DFT results

hybrid DFT (HSE06) gives triclinic WAl (P-1, no. 2) (in the WPt lattice) a DOS near E_F (about ±0.4 eV) of 0.387 states/eV per atom.

DFT (r2SCAN) predicts that AuCoTe2 (P63/mmc) has a V/N of 24.5 Å³ per atom.

DFT (PBEsol) gives orthorhombic ordered Zn₀.₅Hg₀.₅Te (Pmn2₁, no. 31) (under an applied pressure of 1 GPa) a V/N of 30.3 Å³ per atom.

DFT (r2SCAN) gives rhombohedral Cd₅Be₃Se₄Te₄ (R3m, no. 160) a hole eff. mass (directional harmonic avg.) of 0.374 mₑ.